Task: estimate the rev-vdW-DF2 result for C5H6(ad) → C5H5(ad) + H(ad) on the (111) facet of Ir (remark: this method missed its lab check).
Answer: activation barrier from the adsorbed reactant 0.58 eV and energy of the transition state relative to the gas-phase reactant -1.90 eV

Q: What does r²SCAN give for an O atom (bonded to 2 In and 1 Ga; 2.71 Å from the defect) at an O vacancy holding two H (charge +2; as one H on metal and a hydroxyl; the missing O was bonded to 2 In and 1 Ga; nearest metals Ga at 1.7 Å, In at 2.0 Å, In at 2.4 Å, Ga at 3.3 Å and Zn at 3.8 Å) in low-density a-InGaZnO4 model with ρ = 4.75 g·cm⁻³ (remark: such values missed their lab check; a learned potential made the glass)?
A: The quadrupole coupling C_Q of ¹⁷O is 5.27 MHz and the field-gradient asymmetry η is 0.43.

Q: What does rev-vdW-DF2 with HSE06 band edges give for a carbon-on-phosphorus substitution in zinc-blende AlP (F-43m) (μ_i = μ_i(pure element) for every species) (remark: not checked against measurements)?
A: The formation energy with Fermi level in mid gap is 1.97 eV and the most stable charge with Fermi level in mid gap is -1 e.

Task: estimate the HSE06 on r2SCAN+rVV10 geometries result for rock salt-type GaN:Ca,Ti (4.17% Ca, 4.17% Ti, relative to all cations) (unstressed, disorder represented by a single Ga44Ca2Ti2N48 quasirandom cell) (remark: not checked against measurements).
Answer: highest filled level relative to the wurtzite phase's (aligned at the anions) 0.22 eV and lowest empty level relative to the wurtzite phase's (aligned at the anions) -1.07 eV

Q: What does ωB97M-V/SMD//B3LYP-D4 give for the third transition state in the aqueous cleavage of the Ge-O bond of Ge(OH)F2-OGe(OH)3 (a cluster model of GeO2) by HF with H3O⁺ (3 further explicit waters, etchant at 1 mol/L, its parts already together, associative path; at this point: H transfer)?
A: The Ge-O Wiberg bond order (bond to the leaving group) is 0.48, the intrinsic atomic orbital charge on the central Ge is 1.83 e and the intrinsic atomic orbital charge on the leaving O is -0.83 e.

Q: What does r2SCAN+rVV10 with HSE06 band edges give for interstitial aluminum in monoclinic As2Se3 (P21/c) (remark: a lower state may be missing; a further charge may be stable)?
A: The highest stable charge is 3 e and the lowest stable charge is 1 e.

Task: estimate the LC-ωPBE + transition-state theory with a kT/h prefactor result for an In dangling bond (backed by two P and one O) near the interface of Al2O3 on In-terminated InP(001) (0.5 Å into the InP from interface 1, the upper cation-terminated (001) face of InP against Al2O3, total charge 0, reaction: In• + H2 → In-H + H) (remark: one path at one site in one model; the released atom ends up bonded, not free; not checked against measurements).
Answer: log10 of the zero-point-corrected forward rate per second (at 125 °C) -0.9 and log10 of the zero-point-corrected forward rate per second (at 400 °C) 5.0

Q: What does RPBE//rev-vdW-DF2 give for the reaction Rh(acac)(CO)2(g) + 1/2 SiH4(g) → Rh(s) + 1/2 SiH3OC(CH3)(CHC(CH3)(O))(g) + 2 CHCOH(g) + 1/2 CO2(g) (acac: acetylacetonate) (remark: this method missed its lab check, putting depositions too far uphill)?
A: The electronic reaction energy is 4.99 eV, the reaction free energy with each gas at 1 bar (200 °C) is 3.66 eV, the reaction free energy with each gas at 1 bar (300 °C) is 3.41 eV and the reaction free energy with each gas at 1 bar (400 °C) is 3.15 eV.

Task: estimate the r2SCAN-D4//ωB97X-D3(BJ) result for the gas-phase dissociative electron attachment e⁻ + GaCl(OiPr) → GaCl⁻ + OiPr (remark: not checked against measurements).
Answer: thermochemical threshold energy at 0 K 1.30 eV

Q: What does HSE06//r2SCAN+rVV10 give for initially bare wurtzite ZnO(10-10), after adsorbing 3.0 HF per nm² (1.34 nm² cell)?
A: The shift of the vacuum level from the unmodified surface (against the potential deep in the slab) is 1.21 eV.

Task: estimate the r²SCAN result for the C54 TiSi2 (311) twin boundary (in the a<b<c setting).
Answer: shortest Si-Si distance 2.40 Å, shortest Si-Ti distance 2.47 Å and shortest Ti-Ti distance 3.13 Å

Task: estimate the r2SCAN+rVV10 result for the reaction [C2H3O2]* + TiCl4 → Cl* + [C2H3O2]TiCl3 at a full inhibitor layer of acetic acid (bound by AcOH + NH2* → C2H3O2* + NH3; 4.3 per nm²) on amorphous Si3N4 with 4.3 NH2 and 4.3 NH per nm² (1.16 nm² cell) (remark: not checked against measurements; its edge-sharing tetrahedra may be unusually reactive; one patch of a glass that a learned potential made; the slab has a lower form).
Answer: transition-state energy (relative to the separated reactants) 0.64 eV, activation barrier (from the adsorbed state) 1.72 eV and reaction energy (from the separated reactants to the separated products) 0.34 eV

Task: estimate the r²SCAN result for intermetallic RuAl (Pm-3m) (uniaxial strain ε_zz, z ⊥ (100), ε_xx = ε_yy = ε_xy = 0) (remark: run without spin, though a magnetic state lies lower at the highest stress).
Answer: strain energy (at 1.2% tensile strain) 1.9 meV/atom, strain energy (at 3% tensile strain) 11.8 meV/atom, strain energy (at 6% tensile strain) 44.5 meV/atom, strain energy (at 9% tensile strain) 94.4 meV/atom, strain energy (at 12% tensile strain) 158.2 meV/atom and strain energy (at 15% tensile strain) 233.4 meV/atom

Task: estimate the PBEsol (partly with r2SCAN force constants) + T-matrix and Boltzmann transport result for an aluminum-on-gallium substitution in β-Ga2O3 (1 × 10²⁰ charge-neutral defects per cm³ on tetrahedral gallium sites) (remark: the same calculation in r2SCAN missed its lab check).
Answer: mean phonon-defect scattering rate (1.5 THz) 0.23 ns⁻¹, mean phonon-defect scattering rate (2 THz) 0.95 ns⁻¹, mean phonon-defect scattering rate (3 THz) 5.0 ns⁻¹, mean phonon-defect scattering rate (4 THz) 20 ns⁻¹ and mean phonon-defect scattering rate (6 THz) 55 ns⁻¹

Q: What does optB88-vdW//rev-vdW-DF2 give for the elementary step Ta(NH3)F4* → Ta(NH2)F4* + H* on the N-terminated (10-11) surface of ε-phase TaN (remark: the same calculation in rev-vdW-DF2 missed its lab check)?
A: The activation barrier from the adsorbed reactant is 1.23 eV.

Task: estimate the HSE result for fluorite-type PtIn2 (r2SCAN lattice parameters and atomic positions).
Answer: mean Fermi velocity 13.8 ×10⁵ m/s